Calculated properties

| compound | symmetry | theory | remark | ΔE_mix vs. P6/mmm Fe and P6/mmm Mn [meV/atom] |
|---|---|---|---|---|
| MnFe₅ | #191 | PBEsol | doubtful: the cell and its end members may not have kept one structure | 5.499 |